Calculated properties

Calculations on the (11-28) facet of La2BeAlGeSi in No. 186 with r2SCAN meta-GGA yield a surface energy σ of 1.2 J/m^2.

With r2SCAN meta-GGA, we obtain for the (010) surface of ZnAl2S4 in Cmc21 a surface energy σ of 0.1 J/m^2.

With r2SCAN+U, we obtain for the (301) facet of YCuO3 in No. 62 (remark: may be polar) a surface energy σ of 1.3 J/m^2.

Calculations on the (10-11) surface of ZrNb2N2 in P63/mmc with DFT (PBEsol) yield a surface energy σ of 2.4 J/m^2.

Calculations on the (100) facet of Mn3PdF8 in No. 65 with r2SCAN+U yield a surface energy σ of 0.6 J/m^2.

Calculations on the (001) facet of CsTl3In4Se6 in No. 12 with r2SCAN+rVV10 yield a surface energy σ of 0.3 J/m^2.

Calculations on the (130) facet of GaAlTeSe2 in No. 9 with r2SCAN+rVV10 yield a surface energy σ of 0.5 J/m^2.

Calculations on the (103) facet of Mn2CuGa in No. 123 with r2SCAN meta-GGA yield a surface energy σ of 1.4 J/m^2.